crystal & symmetry & case & theory & remark & result & experiment \\
\hline
HfTiGe2Si2 & C2 & - & PBE & - & V/N 16.2 A^3/atom & - \\
orthorhombic PdPtFe2 & Pmmm, #47 & (110) slab, film 8.7 angstroms in thickness & PW91 & doubtful: it includes the strain energy of another functional's geometry & surface energy γ 1.68 J m⁻² & - \\
cubic cadmium telluride & - & In_Cd, 1-in-16 replacement & PBEsol & doubtful & ΔE_sub 0.79 eV & - \\
iron & - & (0001) thin film, around 10 angstroms thick, outermost iron swapped out for ruthenium & PBEsol & - & work function Φ 5.32 eV & - \\
triclinic Ga2W9Si16 & P1, #1 & far configuration & PET-MAD-S 1.6 (machine-learned potential) & - & pair association energy (negative favors association) 0.088 eV & - \\
2H-aluminum nitride & - & Ge_Al, biaxial ε∥ = +2.4% on (0001), doping level 1/36 & r2SCAN & - & ΔE_sub 5.17 eV & - \\
monoclinic NiCoB2 & P2_1/m, #11 & (001) slab, film 10.7 angstroms in thickness & SevenNet-l3i5 (machine-learned potential) & - & surface energy γ 2.00 J m⁻² & - \\
calcite-type cobalt carbonate & - & - & r2SCAN & - & computed electronic gap between occupied and empty levels 1.604 eV & - \\
β-diniobium nitride & - & (11-20) slab, film 5.2 angstroms in thickness & PBE & - & electronic DOS in a window of about ±0.2 eV centered on the Fermi energy 0.893 states/eV per atom & - \\
rhombohedral Al4P3As & R3m, #160 & (11-20) slab, film 3.9 angstroms in thickness & HSE06 & - & VBM depth below vacuum 6.42 eV & - \\
orthorhombic hafnium titanate & Pmn2_1, #31 & Cl_O (site 1 of 4), 1-in-16 replacement & PBEsol & - & cell spin magnetic moment 0.999 μ_B; maximum local spin moment 0.289 μ_B & - \\
monoclinic InBiTe3 & C2/m, #12 & freestanding sheet, 1 layer thick & PBE+D3(BJ) & - & cleavage energy 0.46 J m⁻² & - \\
CdHgTe2 & Pmn21 & (100) surface, 9.2 Å film & HSEsol & - & electron affinity χ 3.90 eV & - \\
HfTiSi4 & F222 & - & PBE & - & unit cell dimension a 4.935 Å; lattice parameter b 8.451 Å; cell length c 8.773 Å; calculated density 6.148 g/cm³; mean nearest-neighbor separation 2.597 Å; minimum interatomic distance 2.579 Å & - \\
GaAlNAs & P2221 & - & PBE & - & V/N 16.5 A^3/atom & - \\
MgCdSSe & R3m & (11-20) surface, 4.2 Å film & WC & - & computed smallest direct gap 2.873 eV & - \\
1H-AlCaSi & - & (11-20) slab, film 8.4 angstroms in thickness & PBE & - & work function Φ 4.12 eV & - \\
trigonal hafnia & P-3m1, #164 & neutral V_O, simulation box of 27 atoms & PBE0@PBE & - & computed largest gap near EF 3.640 eV; computed electronic gap between occupied and empty levels 2.465 eV & undoped HfO2 (phase not stated): band gap = 5.68 eV (approximate value) \\
orthorhombic ZnMgSiO4 & Imma, #74 & In_Si, 1-in-8 replacement & PBEsol & doubtful & ΔE_sub 4.62 eV & - \\
tetragonal Fe2AsI & P4mm, #99 & freestanding sheet, number of layers: 4 & PBE+rVV10L & doubtful & work function Φ 5.19 eV & - \\
Pb2NbTiO6 & P4/mmm & V substituting for Ti, 1 in 4 & LDA & - & ΔE_sub 1.85 eV & - \\
trigonal Ge2SbGaTe5 & P3m1, #156 & neutral Sb_Te (next to 3 Ga), simulation box of 36 atoms & LDA & - & electronic DOS in a window of about ±0.4 eV centered on the Fermi energy 0.251 states/eV per atom & - \\
stishovite (silica) & - & B_Si, 1-in-8 replacement & PBEsol & - & unit cell dimension a 4.237 Å; cell length c 2.659 Å; average of the 6 shortest interatomic distances from the doping site 1.919 Å; atomic volume change ΔΩ/Ω0 1.139 % & - \\
orthorhombic SnHfO4 & Cmmm, #65 & (100) slab, film 10.2 angstroms in thickness & LDA & doubtful: it includes the strain energy of another functional's geometry & surface energy γ 1.33 J m⁻² & - \\